First-principles data

1. Ca3GeO5 (space group #140): mBJ direction-averaged hole mass mh (harmonic mean) 2.012 m_e
2. Fe6InSb (space group #123), +3.6% biaxial strain in the (001) plane: SOGGA11 magnetic moment per atom 1.84 Bohr magnetons per atom
3. La2Ni2O7 (space group #227): r²SCAN calculated minimum direct energy gap 0.658 eV
4. RaP2O6 (space group P-31m), on the lattice of RaAs2O6: HSE06 calculated minimum direct energy gap 5.431 eV, shear modulus (VRH average) 61.69 GPa, Hill Young's modulus EH 146.2 GPa, c11 223.7 GPa, c12 43.15 GPa, c13 11.67 GPa